Fe adatom on Cu(100) by transition-state theory on PBEsol with r2SCAN+rVV10's prefactor (remark: the same calculation in r2SCAN+rVV10 missed its lab check on barriers) -> site-to-site jump frequency per path along the easiest direction at 25 °C 7.6 s⁻¹, site-to-site jump frequency per path along the easiest direction at 100 °C 1800 s⁻¹, site-to-site jump frequency per path along the easiest direction at 250 °C 870000 s⁻¹, site-to-site jump frequency per path along the easiest direction at 400 °C 2.7e+07 s⁻¹